DFT results

BaGa2Si2O8 in #15 by r²SCAN, of the electrons alone, at long wavelengths -> index of refraction 1.644, Δn 0.016
NaBaCoH6 in #129 by r²SCAN, of the electrons alone, at long wavelengths -> index of refraction 1.881, Δn 0.054
La2InGaO6 in #14 by r²SCAN, of the electrons alone, at long wavelengths -> index of refraction 2.130, Δn 0.031
NaGe2N3 in #36 by r²SCAN, of the electrons alone, at long wavelengths -> index of refraction 2.162, Δn 0.088
BaSmO(BO3) in #187 by r²SCAN, of the electrons alone, at long wavelengths -> index of refraction 1.867, Δn 0.031
V4WO13 in #6 by r²SCAN, of the electrons alone, at long wavelengths -> index of refraction 2.284, Δn 0.448
stannite CuZn2GaS4 by r²SCAN, of the electrons alone -> index of refraction 2.509, Δn 0.027
ZnSnS2 in #62 by r²SCAN, of the electrons alone, at long wavelengths -> index of refraction 2.782, Δn 0.074
bismuth oxysulfide in #58 by r²SCAN, of the electrons alone, at long wavelengths -> index of refraction 3.064, Δn 0.284
BaPdHfS3 in Cmcm by r²SCAN, of the electrons alone, at long wavelengths -> index of refraction 3.173, Δn 0.736
Tc7CuSi13 in Cc by r²SCAN, of the electrons alone, at long wavelengths -> index of refraction 5.194, Δn 0.377
KH2PO4 in Fdd2 by r²SCAN, of the electrons alone, at long wavelengths -> index of refraction 1.497, Δn 0.045 [experiment: KH2PO4 (I-42d): refractive index 1.51 (at 546.1 nm), size of the birefringence 0.034 (single crystal, at 1064 nm)]
HoCuGeCl6 in #146 by r²SCAN, of the electrons alone, at long wavelengths -> index of refraction 1.936, Δn 0.061
Rb3AgO in #221 by r²SCAN, of the electrons alone -> index of refraction 2.329, Δn 0.000
Mg6V4As2O21 in C2 by r²SCAN, of the electrons alone, at long wavelengths -> index of refraction 1.910, Δn 0.173
titanium orthosilicate in #82 by r²SCAN, of the electrons alone, at long wavelengths -> index of refraction 1.578, Δn 0.003
CsTaB2O6 in P-62m by r²SCAN, of the electrons alone, at long wavelengths -> index of refraction 1.810, Δn 0.050
Cs2GeF6 in P-3m1 by r²SCAN, of the electrons alone, at long wavelengths -> index of refraction 1.477, Δn 0.022
garnet-type Ca3Zn3Te2O12 by r²SCAN, of the electrons alone, at long wavelengths -> index of refraction 1.905, Δn 0.000
Ba2CaCl6 in #189 by r²SCAN, of the electrons alone, at long wavelengths -> index of refraction 1.783, Δn 0.027
Rb3Hg4Ge3F19 in #12 by HSE06, of the electrons alone, at long wavelengths -> index of refraction 1.458, Δn 0.184
ScNb3WSe8 in #194 by r²SCAN, of the electrons alone, at long wavelengths -> index of refraction 3.816, Δn 1.043
Be7SiN6 in #31 by r²SCAN, of the electrons alone, at long wavelengths -> index of refraction 2.092, Δn 0.108
NBBF in #155 by r²SCAN, of the electrons alone, at long wavelengths -> index of refraction 1.479, Δn 0.082
monazite-type thorium silicate by r²SCAN, of the electrons alone, at long wavelengths -> index of refraction 1.947, Δn 0.017 [experiment: refractive index 1.9 (huttonite (monazite type), single crystal, at 589 nm, mean index, natural mineral)]
KNa3(SO4)2 in #147 by r²SCAN, of the electrons alone, at long wavelengths -> index of refraction 1.499, Δn 0.005
RbVB2O6 in #9 by r²SCAN, of the electrons alone, at long wavelengths -> index of refraction 1.811, Δn 0.317
LaSeF in P63/mmc by r²SCAN, of the electrons alone, at long wavelengths -> index of refraction 2.404, Δn 0.095
scandium(III) selenide in #12 by r²SCAN, of the electrons alone, at long wavelengths -> index of refraction 2.909, Δn 0.113
langasite-type La3Ga5ZrO14 by r²SCAN, of the electrons alone, at long wavelengths -> index of refraction 1.966, Δn 0.027
AlSb in F-43m by r²SCAN, of the electrons alone -> index of refraction 3.195, Δn 0.000 [experiment: refractive index 3.3 (at 2000 nm, 300 K, transmission and reflectance)]
Li3(N3)Cl2 in #12 by r²SCAN, of the electrons alone, at long wavelengths -> index of refraction 1.659, Δn 0.222